Task: estimate the OFR2 result for Hf2CrIn (P4/mmm).
Answer: DOS within ~0.2 eV of EF 0.670 states/eV per atom and average band velocity magnitude at EF 3.210 10⁵ m/s

Q: What does r2SCAN+D3(BJ)-ATM give for CuVN₂ (R3̄m, No. 166)?
A: The DOS within ~0.2 eV of EF is 0.400 states/eV per atom and the average band velocity magnitude at EF is 2.419 10⁵ m/s.

Q: What does WC give for Zr₂Ti₂SnSb (I4mm, No. 107)?
A: The DOS within ~0.2 eV of EF is 0.863 states/eV per atom.

Task: estimate the rVV10 result for CdPdAu₆ (I4/mmm, No. 139) (under 6 GPa).
Answer: DOS within ~0.2 eV of EF 0.315 states/eV per atom

Q: What does r2SCAN+SOC give for Sc₂Ru₃Ga (Cmmm, No. 65) (lattice parameters set to Sc₂Ru₃Sn values)?
A: The DOS within ~0.2 eV of EF is 0.939 states/eV per atom.

Q: What does WC give for TiTaV₂Ge₂ (P4mm, No. 99)?
A: The DOS within ~0.2 eV of EF is 0.453 states/eV per atom.

Q: What does HISS give for Rb₂ZnF₆ (Fm3̄m, No. 225) (remark: doubtful: a missing or small moment may come from starting with too little spin, or none)?
A: The DOS within ~0.2 eV of EF is 1.024 states/eV per atom.

Q: What does AM05 give for Cu₂GeSSe₂ (Imm2, No. 44)?
A: The DOS within ~0.2 eV of EF is 0.178 states/eV per atom.

Q: What does r2SCAN+rVV10 give for TaS₂ (R3̄m, No. 166) (+6.75% shear, axes [112̄0] and [11̄00])?
A: The DOS within ~0.2 eV of EF is 0.485 states/eV per atom, the average band velocity magnitude at EF is 5.593 10⁵ m/s, the strain energy per atom is 17.79 meV atom⁻¹ and the τ is 4.381 GPa.

Task: estimate the DFT (r2SCAN) result for SrMg₅ (P6/mmm, No. 191).
Answer: DOS within ~0.2 eV of EF 0.463 states/eV per atom, ħω_p (directional average) 5.130 eV, intraband plasma energy for polarisation parallel to the basal plane 5.009 eV, Drude plasma energy ħω_p along the c axis 5.363 eV, product of resistivity and electron mean free path, averaged over directions 14.33 10⁻¹⁶ Ω m² and (ρλ)_ab 14.95 10⁻¹⁶ Ω m²

Task: estimate the LDA (VWN) result for Nb3CrC4 (Pm-3m) (+1% biaxial strain in the (001) plane).
Answer: DOS within ~0.2 eV of EF 0.411 states/eV per atom, spin polarization near the Fermi level 9.54 % and largest single-site spin moment (m_max) 1.903 μB

Q: What does DFT (LDA) give for Ag₂HfZn₃ (P4/mmm, No. 123)?
A: The DOS within ~0.2 eV of EF is 0.384 states/eV per atom.